- WNb3O8 (No. 65): PBEsol density of states within about 0.4 eV of the Fermi energy 0.461 states/eV per atom
- Ruddlesden–Popper V2Sr3O7 (No. 139), under uniaxial strain of -2% in the [001] direction: PBEsol density of states within about 0.4 eV of the Fermi energy 0.308 states/eV per atom, E_strained − E_unstrained 4.131 meV atom⁻¹, uniaxial stress (tension positive) -4.960 GPa
- V2Se5 (No. 55), under an applied pressure of 3 GPa: LDA density of states within about 0.4 eV of the Fermi energy 0.841 states/eV per atom, degree of spin polarisation around E_F 0.18 %, largest atomic spin magnetic moment 0.027 μ_B
- ZrHfAl4C5 (No. 160), (0001) plane strained biaxially by +3%, remaining dimensions unchanged: r2SCAN density of states within about 0.4 eV of the Fermi energy 0.141 states/eV per atom, E_strained − E_unstrained 32.40 meV atom⁻¹, average of the two in-plane principal stresses (tension taken as positive) 13.71 GPa